First-principles data

With r2SCAN+rVV10, we obtain for LaCoSi [P4/nmm] a mean Bader charge (La) of 1.19 e, a mean Bader charge (Co) of -0.56 e and a mean Bader charge (Si) of -0.63 e.
Calculations on Ca3Rh2Ge4 [C2/m] with DFT-r2SCAN yield a shear modulus of 37.9 GPa, a Young's modulus of 97.0 GPa, a Poisson ratio of 0.28, a density of 5.51 g/cm³, a hydrostatic bulk modulus of 72.5 GPa and a universal anisotropy index of 0.90.
Calculations on SrIr$_2$Zn$_2$B [P4/mmm] with DFT-r2SCAN yield a unscreened plasma energy of free electrons of 3.93 eV, a least unscreened plasma energy over polarisations of 3.57 eV, a lowest plasmon of 14.71 eV, a sunlight absorbed by an opaque piece of 55 %, a daylight through a 10 nm film of 39 % and a width of hyperbolic range of 0.00 eV.
Calculations on ordered Rb$_{0.5}$K$_{1.5}$CuAs [Pm] with r2SCAN+rVV10 yield a distance to the next valence band of 0.25 eV.
With r2SCAN+rVV10, we obtain for Rb$_3$CeTb$_3$Se$_8$ [R$\bar{3}$m] (remark: 4f levels left out) an energy above hull of 26 meV/atom and a density of 5.16 g/cm³.
Calculations on BaIn$_2$GaSn [Imm2] with DFT-r2SCAN yield a wavelength (dip in reflectance) of 660 nm and a reflectance (dip in reflectance) of 57 %.
Calculations on C$_8$H$_6$AgNO$_2$ [P2$_1$/c] with r2SCAN+rVV10 yield an electrons per atom (filled shells, N 2p) of 3.6, a band centre from the valence band top (filled shells, N 2p) of -5.11 eV, an electrons per atom (filled shells, H 1s) of 0.7 and a band centre from the valence band top (filled shells, H 1s) of -6.14 eV.
With DFT-r2SCAN, we obtain for Ba$_2$SrNpO$_6$ [P2$_1$/c] an electron density of states mass of 15 m_e, an effective density of conduction states at 300 K of 1.5e+21 per cm³, a distance to the next conduction band of its spin of 0.00 eV, a hole density of states mass of 33 m_e, an effective density of valence states at 300 K of 4.8e+21 per cm³ and a distance to the next valence band of its spin of 0.00 eV.